First-principles data

| compound | space group | system | method | result |
|---|---|---|---|---|
| TiGeC2 | P63mc, no. 186 | +1.6% biaxial strain in the (0001) plane | GW (G0W0 from PBE) | calculated lowest direct bandgap 1.714 eV |
| In3GaTe4 | P3m1, no. 156 | -1% biaxial strain in the (0001) plane | r2SCAN+D3(BJ) | directional harmonic mean hole mass ⟨1/mh*⟩⁻¹ 0.214 m₀; energy relative to the unstrained structure 1.678 meV/atom; average in-plane normal stress (+ tensile, − compressive) -0.752 GPa |